DFT results

* Pb2Bi2Te5 [P-3m1], neutral Pb interstitial, 36-atom cell, from the pure elements: r2SCAN+rVV10 formation energy E_f 0.17 eV
* WN [P63/mmc], neutral native N interstitial, nitrogen-rich, 32 atoms/cell: DFT-r2SCAN (remark: doubtful: it includes the strain energy of another functional's geometry) formation energy E_f 5.64 eV
* MgPbI4 [P-3m1], neutral I vacancy defect (next to 3 Pb), pure-element reservoirs, 24-atom supercell: MACE-MPA-0 (machine-learned potential) (remark: doubtful: it includes the strain energy of another functional's geometry) formation energy E_f 1.54 eV
* HfZrSi2O8 [I-4m2], neutral O interstitial, 36-atom cell, from the pure elements: r2SCAN+rVV10 (remark: doubtful: it includes the strain energy of another functional's geometry) formation energy E_f 2.18 eV
* TaMoTe4 [P-6m2], neutral Ta vacancy defect, pure-element reservoirs, 24-atom supercell: optB88-vdW (remark: doubtful: it includes the strain energy of another functional's geometry) formation energy E_f 1.71 eV
* MgZn5S3Te3 [Pm], neutral Zn vacancy (site 5 of 5), 24-atom cell, from the pure elements: DFT-r2SCAN (remark: doubtful) formation energy E_f 2.60 eV
* ZnO [F-43m], neutral O vacancy defect, oxygen-rich, 32 atoms/cell: MACE-MPA-0 (machine-learned potential) formation energy E_f 4.26 eV
* ordered Ga1.5Al0.5O3 [Cm], neutral O vacancy defect (site 4 of 6), pure-element reservoirs, 30-atom supercell: SevenNet-l3i5 (machine-learned potential) formation energy E_f 5.14 eV
* AgCd2CCl [Pm], neutral Cl interstitial, 30-atom cell, from the pure elements: DFT-r2SCAN (remark: doubtful: it includes the strain energy of another functional's geometry) formation energy E_f 0.80 eV
* TiNb2Mo2N5 [P3m1], neutral Nb vacancy (site 2 of 2), 40-atom cell, from the pure elements: PET-MAD-S 1.6 (machine-learned potential) formation energy E_f 0.81 eV
* ordered Ta0.25Nb0.75 [Fm-3m], neutral interstitial H atom, tantalum-rich, 32 atoms/cell: DFT-r2SCAN (remark: doubtful: it includes the strain energy of another functional's geometry) formation energy E_f -0.45 eV
* Ru5Ir [R32], neutral Ir vacancy defect, iridium-rich, 24 atoms/cell: rev-vdW-DF2 (remark: doubtful: it includes the strain energy of another functional's geometry) formation energy E_f 3.10 eV